Computed values

According to r²SCAN, AuAg2GeS4 in I-42m has a bulk elastic modulus of 67 GPa.